Simulation summary

Sr-Pt-Zn compound SrPt2Zn3 in P6/mmm by r2SCAN => g(E_F) 0.33 per eV per atom
Y-Sc-Pd-Cu compound YScPdCu in Amm2 by r2SCAN => g(E_F) 0.62 per eV per atom
Sr6Bi2ON in Fm-3m by r2SCAN+rVV10 => g(E_F) 0.23 per eV per atom
Hf4CuSnC2 (hafnium copper tin carbide) in P-6m2 by r2SCAN => g(E_F) 0.69 per eV per atom
Ga-Al-Bi compound GaAlBi2 in I-42d by r2SCAN+rVV10 => g(E_F) 0.003 per eV per atom
Ti-Mn-Ru compound TiMnRu2 in Fm-3m by r2SCAN => g(E_F) 0.70 per eV per atom
MgTi2Co2 in P4/mbm by r2SCAN => g(E_F) 0.60 per eV per atom
GdYO2 (gadolinium yttrium oxide) in R-3m by r2SCAN => g(E_F) 0.21 per eV per atom
Y3Ru2Hg in P4/mmm by r2SCAN => g(E_F) 0.58 per eV per atom
Sc2NiPt2 in Immm by r2SCAN => g(E_F) 0.91 per eV per atom
Ni4Y2Ge3Sb in P-4m2 by r2SCAN => g(E_F) 0.49 per eV per atom
Ba3PtGe3 (barium platinum germanide) in C2/m by r2SCAN => g(E_F) 0.35 per eV per atom
Ta7Fe6B8 in P6/m by r2SCAN => g(E_F) 0.25 per eV per atom
Y-Mg-In-Sn compound YMgInSn in Pmmm by r2SCAN => g(E_F) 0.43 per eV per atom
Y-Au-Zn compound YAu2Zn4 in Cmmm by r2SCAN => g(E_F) 0.36 per eV per atom
Mg-Pd-Cu compound Mg4Pd15Cu in P4/mmm by r2SCAN => g(E_F) 0.97 per eV per atom
CsCuCrTeSe2 in P21/m by r2SCAN+rVV10 => g(E_F) 0.27 per eV per atom
Gd-Mg-In-Ga compound Gd3Mg3InGa2 in P-62m by r2SCAN => g(E_F) 0.12 per eV per atom
Rh-Pt-Zn compound RhPt6Zn in P4/mmm by r2SCAN => g(E_F) 1.12 per eV per atom
Ba2Au4AlGe3 (barium gold aluminum germanide) in P-4m2 by r2SCAN => g(E_F) 0.41 per eV per atom
Ru-Pd-In compound RuPd2In3 in P4/mmm by r2SCAN => g(E_F) 0.34 per eV per atom
Ta-Fe-Ru compound Ta4FeRu3 in I4/mmm by r2SCAN => g(E_F) 0.66 per eV per atom
Sc-Ir-Ga compound Sc2Ir2Ga3 in C2/m by r2SCAN => g(E_F) 0.46 per eV per atom
TiMnCo2 in P4/mmm by r2SCAN => g(E_F) 0.22 per eV per atom
La-Zr-Al compound La3ZrAl8 in R3m by r2SCAN => g(E_F) 0.51 per eV per atom
Pd-Al-Sn compound Pd9AlSn2 in P4/mmm by r2SCAN => g(E_F) 0.61 per eV per atom
Ca-Mg-Zn-Ga compound Ca2MgZn4Ga3 in P-4m2 by r2SCAN => g(E_F) 0.38 per eV per atom
PtZn2Al6 in Immm by r2SCAN => g(E_F) 0.26 per eV per atom
CaY3Co in C2/m by r2SCAN => g(E_F) 0.65 per eV per atom
Y3MgIr8 in R3m by r2SCAN => g(E_F) 0.80 per eV per atom
Tm in Fm-3m by r2SCAN => g(E_F) 1.49 per eV per atom
Ni6Cu2N (nickel copper nitride) in Fm-3m by r2SCAN => g(E_F) 0.68 per eV per atom